First-principles data

crystal  symmetry  system  method  site spin magnetisation (Voronoi-cell integration) [electrons]
monoclinic HfO2  P21/c  W on Hf's site next to Zr on Hf's site, charge +1, spin 1/2, about C1 symmetry, nucleus: Hf with 7 O at 2.04 to 2.23 Å, 3.42 Å from the atom with the most spin  DD-PBE0 on HSE06 geometries  0.006